## SbSO in I4/mmm, +2% uniaxial strain along [110]
r2SCAN+D3(BJ)-ATM+SOC results
electronic density of states near the Fermi level (within about 0.2 eV): 0.080 states/eV per atom
strain energy: 4.212 meV per atom
applied uniaxial stress (σ > 0 for tension): 3.881 GPa

## FeIr4 in R-3m, rhombohedral
SevenNet-l3i5 (machine-learned potential) results
lowest zone-centre optic mode frequency (negative when imaginary): 43.11 cm⁻¹

## GaAlAsBi in P3m1
DFT (r2SCAN) results
volume: 27 Å³/atom

## dreyerite (bismuth vanadium tetraoxide), +0.75% biaxial strain in the (001) plane
mBJ results
calculated energy gap: 3.2 eV

## caesium nitrite (CsNO2) in Amm2, orthorhombic
DFT (r2SCAN) results
remark: doubtful
harmonic average of the effective mass of holes over crystal directions: 2.694 m_0

## Z phase (TaCrN)
mBEEF results
remark: doubtful
electronic density of states near the Fermi level (within about 0.4 eV): 0.304 states/eV per atom

## zinc-blende ZnS
HISS results
calculated smallest direct gap: 3.921 eV
observed: band gap 3.6 eV (β, 0 K)

## Sr2H3Br in P-3m1, trigonal, on the lattice of Ba2H3Br
DFT (r2SCAN) results
calculated energy gap: 2.5 eV